orthorhombic Mg1 O4 V1 Zn1 [No. 74]; BEEF-vdW (remark: doubtful: it includes the strain energy of another functional's geometry); energy of mixing from Mg2VO4 and Zn2VO4 in the Fd-3m structure 0.473 meV/atom